First-principles data

formula & space group & system & method & remark & surface energy σ [J/m²] \\
\hline
calcium zinc oxysulfide & P6_3mc & (11-20) surface, thickness t = 5.6 Å & GGA-PBEsol & - & 0.8 \\
AuHfNb & P4/nmm & (100) surface, thickness t = 8.5 Å & MS0 & doubtful: it includes the strain energy of another functional's geometry & 2.2 \\
ordered MgGe0.5Si0.5O3 & P2_1/c & (010) surface, thickness t = 7.6 Å & HISS & doubtful: it includes the strain energy of another functional's geometry & 1.6 \\
AgAl4Ge2La & R-3m & (10-10) surface, thickness t = 6.1 Å & DFT-LDA & doubtful: it includes the strain energy of another functional's geometry & 1.3 \\
CHfN2Zr2 & I4/mmm & (110) surface, thickness t = 11.4 Å & DFT-LDA & doubtful: it includes the strain energy of another functional's geometry & 1.9 \\
Mg2RhSi & P6_3/mmc & (10-10) surface, thickness t = 7.2 Å & r2SCAN+SOC & doubtful: it includes the strain energy of another functional's geometry & 1.7 \\
As3BrHg2 & C2/c & (110) surface, thickness t = 12.1 Å & r²SCAN & - & 0.3 \\
AsSbSr3 & Pmmn & (100) surface, thickness t = 4.7 Å & GGA-PBEsol & - & 0.7 \\
BCaIr & C2/m & (100) surface, thickness t = 10.5 Å & r²SCAN & - & 1.9 \\
NbPd2 & I4/mmm & (110) surface, thickness t = 4.7 Å & r2SCAN+rVV10 & - & 2.1 \\
N2Nb3 & R-3c & (10-11) surface, thickness t = 8.7 Å & PET-MAD-S 1.6 (machine-learned potential) & - & 2.7 \\
BaSrIn & F-43m & (110) surface, 11.5 Å film & r²SCAN & - & 0.4 \\
HfAs & Cmcm & (001) surface, 4.4 Å film & HISS & doubtful: it includes the strain energy of another functional's geometry & 1.4 \\
Rh2Sn3 & P6_3/mmc & (11-20) surface, thickness t = 4.2 Å & r2SCAN+D3(BJ)-ATM & - & 1.3 \\
Ge4Ir2LaSr & Amm2 & (010) surface, thickness t = 11.0 Å & r2SCAN+SOC & doubtful: it includes the strain energy of another functional's geometry & 1.2 \\
Fe2Ni3Pt2 & C2/m & (100) surface, thickness t = 8.1 Å & EAM (force field) & - & 2.5 \\
BaCo2F6 & P-31m & (11-20) surface, thickness t = 10.6 Å & GGA-PBEsol & - & 0.4 \\
NbO8Ti2V & Imm2 & (010) surface, thickness t = 9.8 Å & GGA-PBEsol & - & 0.6 \\
Mo5Nb6Rh & Immm & (001) surface, thickness t = 13.5 Å & HSE12 & doubtful: it includes the strain energy of another functional's geometry & 3.2 \\
orthorhombic nickel monogermanide & - & (110) surface, thickness t = 5.8 Å & BEEF-vdW & doubtful: it includes the strain energy of another functional's geometry & 1.5 \\
GdGa2 & P6/mmm & (10-11) surface, 10.8 Å film & HSE & doubtful: it includes the strain energy of another functional's geometry & 1.1 \\
Cd6SSe4Te & C2 & (100) surface, 6.5 Å film & PET-MAD-S 1.6 (machine-learned potential) & - & 0.4 \\
stannous sulfide & P4/nmm & (001) surface, thickness t = 5.7 Å & optB86b-vdW & doubtful: it includes the strain energy of another functional's geometry & 0.2 \\
AgLa3Pd2 & R-3c & (11-20) surface, thickness t = 3.8 Å & SevenNet-0 (machine-learned potential) & doubtful: the cell's symmetry or starting geometry may have kept it from a lower structure & 0.7 \\
HfPdSi & Pnma & (001) surface, thickness t = 7.5 Å & PET-OMAD-S (machine-learned potential) & - & 2.4 \\
PSr2 & Fd-3m & (001) surface, thickness t = 12.5 Å & MACE-MPA-0 (machine-learned potential) & - & 0.4 \\
Fe3As & P63/mmc & (0001) surface, 6.3 Å film & GGA-PBEsol & - & 1.4 \\
HfMo6Ta5 & Immm & (001) surface, thickness t = 20.4 Å & HSE & doubtful: it includes the strain energy of another functional's geometry & 2.9 \\
Ag2AuIn & P3m1 & (11-20) surface, thickness t = 7.5 Å & GGA-PBEsol & - & 0.8 \\
C5Ta4Zr & I4/mmm & (110) surface, thickness t = 9.0 Å & optPBE-vdW & doubtful: it includes the strain energy of another functional's geometry & 1.6 \\
In2N4ScY & I-4m2 & (100) surface, thickness t = 9.4 Å & PET-OMAD-S (machine-learned potential) & - & 0.9 \\
IrO6Sc2 & P4_2/mnm & (001) surface, thickness t = 14.0 Å & HSEsol+SOC & doubtful: it includes the strain energy of another functional's geometry & 1.6 \\